First-principles data

rock-salt strontia, vacancy on the oxygen sublattice by HSE (remark: further charges may be stable) → (+2/+1) CTL above the VBM 2.17 eV, (+2/+1) CTL below the CBM 2.62 eV, (+1/0) CTL above the VBM 3.82 eV, (+1/0) CTL below the CBM 0.98 eV
magnesium cadmium selenide (MgCdSe2) (P-4m2, No. 115), native cadmium interstitial by r²SCAN+rVV10 with HSE06 band edges (remark: further charges may be stable) → (+2/+1) CTL above the VBM 2.12 eV, (+2/+1) CTL below the CBM 0.37 eV, (+1/0) CTL above the VBM 2.31 eV, (+1/0) CTL below the CBM 0.19 eV
Zn4P6N12S (I-43m, No. 217), sulfur antisite on the nitrogen site by r²SCAN with HSE06 band edges → (+1/-1) CTL above the VBM 4.17 eV, (+1/-1) CTL below the CBM 1.65 eV
wolframite-type magnesium tungsten oxide, aluminum substituting for magnesium by r²SCAN with HSE06 band edges (remark: further charges may be stable) → (+1/0) CTL above the VBM 3.98 eV, (+1/0) CTL below the CBM 0.87 eV
silver cadmium aluminum oxide (AgCd2AlO4) (I-42m, No. 121), fluorine substituting for oxygen by r²SCAN with HSE06 band edges → (+1/0) CTL above the VBM 1.34 eV, (+1/0) CTL below the CBM 0.02 eV
C4H2Cl2N4O2 (C2/c, No. 15), vacancy on the chlorine sublattice, crystallographic site 8f, atomic coordinates (0.16, 0.24, 0.36) by HSE (remark: further charges may be stable) → (+1/0) CTL above the VBM 0.57 eV, (+1/0) CTL below the CBM 2.93 eV
oldhamite (calcium sulphide), oxygen substituting for sulfur by DD-RSH-CAM (remark: further charges may be stable) → (+2/0) CTL above the VBM 0.62 eV, (+2/0) CTL below the CBM 3.60 eV
m-zirconium oxide, chlorine substituting for oxygen complexed with carbon substituting for oxygen by HSE (remark: the host may rearrange around C_O–Cl_O(+7); C_O–Cl_O(+7) may not be converged; a level of C_O–Cl_O may be missing) → (+7/+4) CTL above the VBM 2.47 eV, (+7/+4) CTL below the CBM 2.74 eV
calcium zinc oxide (CaZn3O4) (Cm, No. 8), native zinc interstitial by r²SCAN with HSE06 band edges (remark: further charges may be stable) → (+2/+1) CTL above the VBM 2.85 eV, (+2/+1) CTL below the CBM 0.17 eV, (+1/0) CTL above the VBM 2.98 eV, (+1/0) CTL below the CBM 0.04 eV
cubic indium sesquioxide, vacancy on the indium sublattice complexed with tungsten substituting for indium by PBE0 (remark: the host may rearrange around W_In–v_In(+3)) → (+3/0) CTL above the VBM 1.60 eV
copper cadmium gallium sulfide (CuCdGaS3) (Cm, No. 8), thulium substituting for cadmium by HSE (remark: 4f levels left out) → (+1/0) CTL above the VBM 1.39 eV, (+1/0) CTL below the CBM 0.02 eV
magnesium mercury selenide (Mg3HgSe4) (Pmn2_1, No. 31), native selenium interstitial by HSE → (+2/0) CTL above the VBM 0.59 eV, (+2/0) CTL below the CBM 1.98 eV
K2LiAlP2 (Ibam), Tm on Li's site by r²SCAN with HSE06 band edges (remark: 4f levels left out) → (+2/+1) CTL above the VBM 1.62 eV, (+2/+1) CTL below the CBM 1.03 eV, (+1/0) CTL above the VBM 2.35 eV, (+1/0) CTL below the CBM 0.29 eV
Sr2MgTeO6 (C2/m, No. 12), vacancy on the tellurium sublattice by r²SCAN with HSE06 band edges → (-5/-6) CTL above the VBM 3.68 eV, (-5/-6) CTL below the CBM 0.90 eV
barium titanium antimonide (Ba4TiSb4) (P4_2/nmc, No. 137), native antimony interstitial by r²SCAN+rVV10 with HSE06 band edges (remark: further charges may be stable) → (0/-1) CTL above the VBM 0.80 eV, (0/-1) CTL below the CBM 0.29 eV
Be2SnSiAs4 (I-4, No. 82), silicon antisite on the beryllium site, crystallographic site 2a located at 0, 0, 0 by HSE (remark: further charges may be stable) → (+2/+1) CTL above the VBM 1.19 eV, (+2/+1) CTL below the CBM 0.12 eV, (+1/0) CTL above the VBM 1.29 eV, (+1/0) CTL below the CBM 0.03 eV